{"compound": "KBa2Nb2MoO9", "space_group": "P-3m1", "method": "r2SCAN", "magnetisation μ₀M with spins free to rotate [T]": 0.00, "net moment per magnetic atom from an unconstrained noncollinear calculation [μ_B]": 0.00}
{"compound": "hexagonal HfMnO₃", "space_group": "No. 185", "method": "r2SCAN+U", "magnetisation μ₀M with spins free to rotate [T]": 0.00, "energy of the FM state above the lowest magnetic order (collinear or noncollinear) [meV per magnetic atom]": 76}
{"compound": "Fe4Sc2O9", "space_group": "R-3c", "method": "r2SCAN+U", "magnetisation μ₀M with spins free to rotate [T]": 0.23, "net moment per magnetic atom from an unconstrained noncollinear calculation [μ_B]": 0.82}
{"compound": "rhombohedral Fe₃BaAsO₇", "space_group": "No. 166", "method": "r2SCAN+U", "magnetisation μ₀M with spins free to rotate [T]": 0.00, "net moment per magnetic atom from an unconstrained noncollinear calculation [μ_B]": 0.00}
{"compound": "Fe3AlO6", "space_group": "Ia-3", "method": "r2SCAN+U", "magnetisation μ₀M with spins free to rotate [T]": 0.00, "energy of the FM state above the lowest magnetic order (collinear or noncollinear) [meV per magnetic atom]": 80}
{"compound": "rhombohedral ReMo₂Ba₄O₁₂", "space_group": "No. 166", "method": "r2SCAN+U", "magnetisation μ₀M with spins free to rotate [T]": 0.00, "net moment per magnetic atom from an unconstrained noncollinear calculation [μ_B]": 0.00}
{"compound": "Ba2Hg6ScCr3Os4O24", "space_group": "R-3", "method": "r2SCAN+rVV10", "magnetisation μ₀M with spins free to rotate [T]": 0.09, "energy of the FM state above the lowest magnetic order (collinear or noncollinear) [meV per magnetic atom]": 125}
{"compound": "cubic BiFeO₃ (BFO)", "space_group": "No. 198", "method": "r2SCAN+U", "magnetisation μ₀M with spins free to rotate [T]": 0.00, "net moment per magnetic atom from an unconstrained noncollinear calculation [μ_B]": 0.00}
{"compound": "MgTi3V9O16", "space_group": "R-3m", "method": "r2SCAN+U", "magnetisation μ₀M with spins free to rotate [T]": 0.00, "net moment per magnetic atom from an unconstrained noncollinear calculation [μ_B]": 0.00}
{"compound": "cubic Os₂Sc₂SrBa₃O₁₂", "space_group": "No. 224", "method": "r2SCAN", "magnetisation μ₀M with spins free to rotate [T]": 0.00, "net moment per magnetic atom from an unconstrained noncollinear calculation [μ_B]": 0.00}
{"compound": "cubic MgFe₂O₄ (magnesium ferrite)", "space_group": "No. 220", "method": "r2SCAN", "magnetisation μ₀M with spins free to rotate [T]": 0.00, "energy of the FM state above the lowest magnetic order (collinear or noncollinear) [meV per magnetic atom]": 317}
{"compound": "monoclinic Fe₃O₄ (ferroferric oxide)", "space_group": "No. 12", "method": "r2SCAN+U", "magnetisation μ₀M with spins free to rotate [T]": 0.40, "net moment per magnetic atom from an unconstrained noncollinear calculation [μ_B]": 0.87}
{"compound": "orthorhombic Mn₂CuNaSe₃", "space_group": "No. 63", "method": "r2SCAN", "magnetisation μ₀M with spins free to rotate [T]": 0.00, "net moment per magnetic atom from an unconstrained noncollinear calculation [μ_B]": 0.00}
{"compound": "trigonal GaSc₂Fe₃O₉", "space_group": "No. 165", "method": "r2SCAN+U", "magnetisation μ₀M with spins free to rotate [T]": 0.00, "net moment per magnetic atom from an unconstrained noncollinear calculation [μ_B]": 0.00}
{"compound": "NaFe3Pt2O9", "space_group": "P63/mcm", "method": "r2SCAN+U", "magnetisation μ₀M with spins free to rotate [T]": 0.00, "net moment per magnetic atom from an unconstrained noncollinear calculation [μ_B]": 0.00}
{"compound": "cubic CdMn", "space_group": "No. 221", "method": "r2SCAN", "magnetisation μ₀M with spins free to rotate [T]": 0.86, "energy of the FM state above the lowest magnetic order (collinear or noncollinear) [meV per magnetic atom]": 37}